Calculations on a neutral Ru vacancy (site 2 of 2) in Nb5Ru3 (P4/mmm) (32-atom cell, Ru-rich) with DFT-PBEsol yield an E_f of 1.73 eV.

With SevenNet-l3i5+D3(BJ) (machine-learned potential), we obtain for a neutral vacant O site (site 2 of 5) in Be2H3BO5 (P1, No. 1) (33-atom supercell, referenced to the pure elements) an E_f of 7.00 eV.

Calculations on a neutral O vacancy (next to 1 Nb and 1 Sc) in Ba4ScNb3O12 (Im-3m) (40-atom cell, from the pure elements) with rMS-RPBEl (remark: doubtful: it includes the strain energy of another functional's geometry) yield an E_f of 6.08 eV.

Calculations on a neutral Al interstitial in titanium aluminide (P3m1, No. 156) (40-atom host supercell, Al-rich regime) with DFT (r2SCAN) (remark: doubtful: a label or description may not fit the structure that was computed) yield an E_f of 2.40 eV.

With DFT (r2SCAN), we obtain for a neutral vacant vanadium site in Zr2V3W (R-3m, No. 166) (24-atom supercell, referenced to the pure elements) an E_f of 2.71 eV.

With DFT (r2SCAN), we obtain for a neutral vacant Ti site (site 3 of 3) in W3Ti5Si8 (Pmm2, No. 25) (32-atom supercell, referenced to the pure elements) an E_f of 2.67 eV.

With OFR2, we obtain for a neutral Sr interstitial in SrCu (Pnma, No. 62) (32-atom host supercell, Sr-rich regime) (remark: doubtful: it includes the strain energy of another functional's geometry) an E_f of 1.88 eV.

Calculations on a neutral Zr vacancy in HfZrO4 (I41/amd) (24-atom cell, from the pure elements) with DFT (r2SCAN) yield an E_f of 17.33 eV.